{"compound": "Mn substituting for Si at the (112)[1-10] symmetric tilt grain boundary in C11b MoSi2", "system": "1.22 solute atoms per nm²", "method": "DFT (LDA)", "remark": "the functionals differ on the solute's moment", "Mn solute magnetic moment [μB]": 2.56}
{"compound": "hcp Ru (11-21)[1-100] symmetrical tilt grain boundary containing Mn", "system": "substituting for Ru, 4.77 solute atoms per nm²", "method": "DFT (LDA)", "Mn solute magnetic moment [μB]": 1.82}
{"compound": "Mn at the Σ13 (510)[001] symmetric tilt grain boundary in fcc Cu", "system": "substituting for Cu, 1.02 solute atoms per nm²", "method": "DFT-PBEsol", "Mn solute magnetic moment [μB]": 3.93}
{"compound": "Mn-decorated Σ11 (113)[1-10] STGB of FCC Rh", "system": "substituting for Rh, 1.19 solute atoms per nm²", "method": "DFT (LDA)", "Mn solute magnetic moment [μB]": 2.78}
{"compound": "Mn-decorated Σ11 (113)[1-10] STGB of FCC Ir", "system": "substituting for Ir, 1.17 solute atoms per nm²", "method": "DFT (LDA)", "Mn solute magnetic moment [μB]": 2.45}
{"compound": "Mn on the Cu site at the (101)[010] symmetric tilt grain boundary of θ-CuAl2", "system": "4.34 solute atoms per nm²", "method": "DFT (r2SCAN)", "remark": "a lower structure of the clean boundary exists; the solute's site lies off the boundary plane; the functionals differ on the solute's moment", "Mn solute magnetic moment [μB]": 2.55}
{"compound": "Mn-substituted Σ5 (310)[001] STGB (Ni site) of CsCl-type NiAl", "system": "1.29 solute atoms per nm²", "method": "DFT (LDA)", "Mn solute magnetic moment [μB]": 2.52}
{"compound": "Mn substituting for Ru at the Σ3 (111)[1-10] symmetric tilt grain boundary in CsCl-type RuAl", "system": "3.24 solute atoms per nm²", "method": "DFT (LDA)", "Mn solute magnetic moment [μB]": 2.19}
{"compound": "Mn at the Σ3 [1-10] symmetric tilt grain boundary with (111) boundary plane in bcc Mo", "system": "substituting for Mo, 5.82 solute atoms per nm²", "method": "DFT (LDA)", "remark": "the functionals differ on the solute's moment", "Mn solute magnetic moment [μB]": 0.00}
{"compound": "Mn on Si sites of the (011) twin boundary in the C54 polymorph of TiSi2", "system": "3.53 solute atoms per nm², with a the shortest axis and c the longest", "method": "DFT-PBEsol", "remark": "the functionals differ on the solute's moment", "Mn solute magnetic moment [μB]": 1.68}
{"compound": "Mn substituting for Al at the Σ5 (210)[001] symmetric tilt grain boundary in L12 Al3Sc", "system": "0.89 solute atoms per nm²", "method": "DFT-PBEsol", "Mn solute magnetic moment [μB]": 2.52}